Simulation summary

| Crystal | System | Method | Remark | Highest harmonic eigenfrequency of the guest with the glass immobilised [cm⁻¹] | 2nd highest harmonic frequency of the guest (host atoms fixed) [cm⁻¹] | 3rd highest harmonic normal-mode frequency of the gas species with the glass network fixed [cm⁻¹] | Guest harm. vib. freq. (4th highest, glass fixed) [cm⁻¹] | Guest harm. vib. freq. (5th highest, glass fixed) [cm⁻¹] | Guest harm. vib. freq. (6th highest, glass fixed) [cm⁻¹] |
|---|---|---|---|---|---|---|---|---|---|
| densified non-crystalline SiO2 | one NH3 molecule, at one cell's bottleneck, in a ring of 10 Si and 10 O atoms, centred 1.52 Å from the nearest atom of the undisturbed glass, closest contact H to O 1.79 Å, at the transition state | r2SCAN+rVV10 | the glass is a bond-switching model; one of the path's saddles is unconfirmed, so the barrier may be too low; a lower path may be missing | 3520 | 3480 | 3410 | 1650 | 1610 | 1370 |